CaAg2Se2 in P-3m1 was studied in PET-OMAD-S+D3(BJ) (machine-learned potential), where its elastic tensor component C44 equals 25.62 GPa, its isotropic Poisson ratio (VRH) equals 0.344, its longitudinal sound velocity vl (polycrystalline) equals 3.861 km/s, its transverse wave speed cT in a polycrystalline solid equals 1.882 km/s and its Debye temperature ΘD from the average sound velocity equals 227.8 K.
Within PET-OMAD-S (machine-learned potential), ordered Rb0.5Li0.5GaS2 in I-4 is found to have an elastic tensor component C44 of 12.72 GPa, an isotropic Poisson ratio (VRH) of 0.334, a longitudinal sound velocity vl (polycrystalline) of 3.871 km/s, a transverse wave speed cT in a polycrystalline solid of 1.931 km/s and a Debye temperature ΘD from the average sound velocity of 225.8 K.
CaRuIrSi2 in I-4m2 was studied in MACE-MPA-0 (machine-learned potential), where its elastic tensor component C44 equals 53.88 GPa, its isotropic Poisson ratio (VRH) equals 0.259, its longitudinal sound velocity vl (polycrystalline) equals 5.223 km/s, its transverse wave speed cT in a polycrystalline solid equals 2.978 km/s and its Debye temperature ΘD from the average sound velocity equals 382.7 K.
Within PET-OMat-S (machine-learned potential), VNiPt2 in P4/mmm is found to have an elastic tensor component C44 of 114.3 GPa, an isotropic Poisson ratio (VRH) of 0.304, a longitudinal sound velocity vl (polycrystalline) of 4.893 km/s, a transverse wave speed cT in a polycrystalline solid of 2.598 km/s and a Debye temperature ΘD from the average sound velocity of 359.8 K.